Simulation summary

MACE-MPA-0 (machine-learned potential) gives ordered Mg$_{0.25}$Hg$_{0.5}$Zn$_{0.25}$Te [R3m, rhombohedral] a volume of 34.6 Å³/atom.
r2SCAN predicts that InGa3BSb5 [R3m] has a formation energy of 0.01 eV/atom.
PET-OMat-S (machine-learned potential) gives V$_{11}$Mn [Immm, orthorhombic] a shear modulus (Hill average) of 19.76 GPa, a Young's modulus (Hill average) of 57.18 GPa, a Poisson's ratio (Hill average) of 0.447, a longitudinal speed of sound in a polycrystal of 5.623 km/s, a transverse speed of sound in a polycrystal of 1.746 km/s and an elastic Debye temperature of 251.0 K.
PBEsol gives Fe$_2$InSi [P4/mmm, tetragonal] (NSP calculation) (remark: doubtful: the average over energy may be far from the value at the Fermi level itself, and can even change the other way) a density of states within about 0.4 eV of the Fermi level of 1.193 states/eV per atom.
r2SCAN gives Ta3MoC4 [R-3m] a formation energy of -0.53 eV/atom.
LDA gives B2 FeSi a density of states within about 0.2 eV of the Fermi level of 0.370 states/eV per atom.
HSE06 gives K$_2$AuGaF$_6$ [C2/m, monoclinic] (remark: doubtful: it includes the strain energy of another functional's geometry) a formation energy of -2.42 eV/atom.
LDA predicts that Sn [C2/m, monoclinic] (remark: without LO-TO splitting) has a highest zone-center phonon of 206 cm-1. In experiments on Sn (β-Sn, I41/amd), the highest zone-centre phonon is 126.6 cm⁻¹ (Γ5 mode, zero-pressure value of fit to pressure data, Raman spectroscopy).
PBEsol predicts that Fe3PtPdNi7 [Pmmm] has a formation energy of -0.06 eV/atom.
r2SCAN predicts that Mg$_2$NiGaO$_6$ [R3, rhombohedral] has a formation energy of -1.86 eV/atom.
PET-OMat-S (machine-learned potential) predicts that TaGeAs [P4/nmm, tetragonal] has a bulk modulus of 141 GPa.
PBEsol predicts that La$_2$InTe [P2/m, monoclinic] has a density of states within about 0.4 eV of the Fermi level of 0.748 states/eV per atom and an energy relative to the R-3m order of -6.278 meV/atom.